With anisotropic Eliashberg theory in r2SCAN, we obtain for GaSc (Pm-3m, #221) (spin-orbit: if heavy) an anisotropic Eliashberg Tc with the r2SCAN functional (incl. SOC correction, if any) of 0.0 K.
Calculations on AgLaMn₂O₉Sr₃ (P3, #143) with r2SCAN+U yield a volume of 13.2 A^3/atom.
With r²SCAN, we obtain for Rb4NaGaP2 (Ibam) a volume of 42.6 A^3/atom.
With r²SCAN, we obtain for CoGe₂NaO₆ (Cm, #8) a volume of 11.8 A^3/atom.
With r2SCAN+U, we obtain for vanadyl arsenate (P4/n, #85) a bulk elastic modulus of 42 GPa.
Calculations on Hg₃O₆Te (Ia-3d, #230) with HSE yield a calculated minimum direct band gap of 2.14 eV.
Calculations on zirconium germanate (I4₁/amd, #141) (temperature: 300) with r²SCAN yield a r2SCAN-BTE phonon thermal conductivity at 300 K, maximised over all directions of 15.67 W/m-K, a r2SCAN-BTE orientationally averaged lattice thermal conductivity at 300 K in the isotopically pure limit of 14.14 W/m-K, a 4ph scattering rate Γ_4ph normalised by the total rate for heat-carrying modes at 300 K (BTE with r2SCAN force constants) of 4.8 %, a phonon mean free path at 50% cumulative lattice thermal conductivity at 300 K (BTE, r2SCAN) of 35.5 nm, a κ_L along a at 300 K (BTE, r2SCAN) of 13.04 W/m-K and a b-axis κ_l at T = 300 K obtained by solving the BTE with the r²SCAN functional of 13.04 W/m-K.
With r2SCAN+rVV10, we obtain for NdO₃Sr₂ (Immm, #71) a volume of 16.4 A^3/atom.
With r²SCAN, we obtain for Ru₃SnTa₂TiW₃ (P4/nmm, #129) a net magnetization of 0.00 Bohr magnetons per atom.
With phonons at Γ and the response to a field (r2SCAN), we obtain for AuAlSnTe4 (I-4) (temperature: 600, bands: hse06, carriers: holes, doping: 19) a low-frequency dielectric constant used as input to AMSET of 14.1 and a ħω_po of 15 meV.
With r2SCAN with the gap of G₀W₀@r2SCAN, with independent particles, we obtain for Hg₂Te₃Zn (Imm2, #44) (gap: G0W0, wavelength: 248, period: 100, width: 30, height: 150) a n (film, λ = 248 nm) of 2.54 and a film k at 248 nm of 1.78.
Calculations on LiZr4S7 (P-3m1) with r2SCAN+rVV10 yield a net magnetization of 0.00 Bohr magnetons per atom.